Simulation summary

| crystal | symmetry | theory | result |
|---|---|---|---|
| V2CrFe | P4/mmm | r2SCAN | per-atom electron population of the occupied V(3d) states 3.9; band center ε_3d − EF of occupied V states -2.08 eV; per-atom electron population of the occupied Cr(3d) states 5.2; band center ε_3d − EF of occupied Cr states -1.96 eV; per-atom electron population of the occupied Fe(3d) states 6.7; band center ε_3d − EF of occupied Fe states -2.86 eV |
| YRhGaAl4 | P4/mmm | r2SCAN | per-atom electron population of the occupied Y(4d) states 2.6; band center ε_4d − EF of occupied Y states -2.68 eV; per-atom electron population of the occupied Rh(4d) states 8.5; band center ε_4d − EF of occupied Rh states -3.69 eV; per-atom electron population of the occupied Ga(4s) states 1.0; band center ε_4s − EF of occupied Ga states -6.60 eV |
| Ca3GaAlSi2 | Imm2 | r2SCAN | per-atom electron population of the occupied Si(3p) states 3.7; band center ε_3p − EF of occupied Si states -2.27 eV |
| HfNbSn | I4mm | r2SCAN | per-atom electron population of the occupied Sn(5p) states 2.8; band center ε_5p − EF of occupied Sn states -3.14 eV |
| Ag6SnBi | Pmm2 | r2SCAN | per-atom electron population of the occupied Bi(6s) states 1.9; band center ε_6s − EF of occupied Bi states -11.20 eV; per-atom electron population of the occupied Bi(6p) states 3.8; band center ε_6p − EF of occupied Bi states -3.32 eV |
| Ni2IrGe | P4/mmm | r2SCAN | per-atom electron population of the occupied Ni(3d) states 8.8; band center ε_3d − EF of occupied Ni states -1.99 eV; per-atom electron population of the occupied Ir(5d) states 8.1; band center ε_5d − EF of occupied Ir states -3.24 eV; per-atom electron population of the occupied Ge(4s) states 1.5; band center ε_4s − EF of occupied Ge states -9.73 eV |
| Zn2InGa6 | C2/m | r2SCAN | per-atom electron population of the occupied Zn(3d) states 9.9; band center ε_3d − EF of occupied Zn states -7.75 eV; per-atom electron population of the occupied In(5s) states 1.4; band center ε_5s − EF of occupied In states -4.29 eV; per-atom electron population of the occupied In(5p) states 1.6; band center ε_5p − EF of occupied In states -4.13 eV |
| Ca4YZn5 | P4/mmm | r2SCAN | per-atom electron population of the occupied Y(4d) states 2.7; band center ε_4d − EF of occupied Y states -1.69 eV; per-atom electron population of the occupied Zn(3d) states 10; band center ε_3d − EF of occupied Zn states -7.16 eV |
| BiNiB3O7 | Aem2 | r²SCAN+U | per-atom electron population of the occupied B(2p) states 1.0; normalized first moment of the occupied B 2p projected density of states about the VBM -6.14 eV; per-atom electron population of the occupied O(2p) states 5.0; normalized first moment of the occupied O 2p projected density of states about the VBM -3.83 eV |
| C21H15BiO6 | R3 | r²SCAN+rVV10 | per-atom electron population of the occupied Bi(6p) states 1.3; normalized first moment of the occupied Bi 6p projected density of states about the VBM -3.63 eV; per-atom electron population of the occupied O(2p) states 4.7; normalized first moment of the occupied O 2p projected density of states about the VBM -3.29 eV |
| MgGaCrO4 | P4_122 | r²SCAN+U | per-atom electron population of the occupied O(2p) states 5.1; normalized first moment of the occupied O 2p projected density of states about the VBM -3.18 eV |
| TlRaIO6 | P312 | r2SCAN | per-atom electron population of the occupied O(2p) states 5.0; normalized first moment of the occupied O 2p projected density of states about the VBM -2.14 eV |